* monoclinic Mo-Rh compound MoRh$_2$ in P2$_1$/m: DFT-r2SCAN density of states N(E) averaged over approximately E$_F$ ± 0.4 eV 0.751 states/eV per atom
* orthorhombic Hf$_2$TiN$_2$O$_3$ in Amm2, neutral vacancy on the oxygen sublattice (site 1 of 4), simulation box of 48 atoms: DFT-r2SCAN calculated largest eigenvalue gap in the neighborhood of the Fermi level 1.186 eV, calculated energy of the lowest unoccupied state relative to the highest occupied state 1.040 eV